Calculated properties

A neutral As-on-Ti antisite in Ti4As3 in I-43d (28-atom cell, As-rich) was studied in DFT (r2SCAN), where its E_f equals 0.95 eV.
Within HSEsol, a Hf dopant on an In site (Hf_In) in phi-AgIn2 (substituted fraction x = 1/16) is found to have a mean density of states in a window of roughly ±0.4 eV centred on E_F of 0.366 states/eV per atom.
Y5Cu4Al in P4/mmm was studied in vdW-DF3-opt2, where its theoretical bandgap equals 0.00 eV.
Within DFT (r2SCAN), Ag2Si2Sr in I4/mmm is found to have an a of 4.390 Å and a c of 10.48 Å. Experimentally, it has a = 4.38, c = 10.48 Å (ThCr2Si2 type, X-ray diffraction).
Within PBEsol0, a P dopant on a Sb site (P_Sb) (site 3 of 3) in AsGa2In2Sb3 in Pm (substituted fraction x = 1/12) is found to have a theoretical widest band gap in the vicinity of the Fermi level of 0.519 eV and a theoretical gap between the highest occupied and lowest unoccupied levels of 0.519 eV.
Within hybrid DFT (HSE06), SSe2TeZn4 in R3m is found to have a theoretical bandgap of 1.33 eV.
Within r2SCAN+D3(BJ), a two-dimensional structure of Ta3Te2 in I4/mmm (2-layer stack) is found to have an E_vac − E_F of 3.70 eV.
Within DFT (PBEsol), a N dopant on an O site (N_O) (site 2 of 2) in Gd3O6Y in R-3 (with 4.17% nitrogen) (remark: doubtful) is found to have a net magnetic moment of the simulation cell (spin only) of 83 Bohr magnetons and a largest on-site spin moment of 6.847 Bohr magnetons.
Within SCAN+rVV10, a neutral K interstitial in K3CuC4N4 in R3c (48-atom cell, from the pure elements) (remark: doubtful: it includes the strain energy of another functional's geometry) is found to have an E_f of 1.35 eV.
Within r2SCAN+SOC, W substituting for Mo in MoRu5 in P-6m2 (16.7% W) is found to have a mean density of states in a window of roughly ±0.4 eV centred on E_F of 0.884 states/eV per atom.
CrRh3 in P-6m2 was studied in DFT (r2SCAN), where its a equals 2.671 Å and its c equals 8.523 Å.
Within HISS, the (11-20) surface of Cd3Hg2S2Te3 in R3m (6.6 Å film) is found to have a theoretical direct band gap of 2.136 eV.
A two-dimensional structure of molybdenum(IV) telluride (MoTe2) was studied in DFT (r2SCAN), where its a equals 3.561 Å and its thickness d from the bottommost to the topmost atom equals 3.578 Å.
A neutral La antisite on the Au site (La_Au) (4-fold site) in Au3Ga4La2Zn in P-4m2 (periodic cell with 30 atoms) was studied in DFT (r2SCAN), where its average displacement of first-nearest-neighbor atoms away from the defect site equals 0.212 Å and its maximum host-atom displacement equals 0.602 Å.
a (001)-oriented CsI3Yb surface in Pnma (12.5 Å slab) was studied in DFT (PBEsol), where its electron affinity equals 2.68 eV.
Within DFT-LDA, a Pb dopant on a Sn site (Pb_Sn) in HfO6SnSr2 in I4/m (substituted fraction x = 1/4) is found to have a theoretical widest band gap in the vicinity of the Fermi level of 2.928 eV and a theoretical gap between the highest occupied and lowest unoccupied levels of 2.928 eV.